When CsCl-type RuSi [Pm-3m] is calculated with DFT (LDA), the K<sub>0</sub> is 290 GPa.